First-principles data

Q: What does HSE give for the Ca2BiVO6(130) surface [Cmc21] (CaO termination above O, from the bulk band edges)?
A: The ionization energy is 5.89 eV.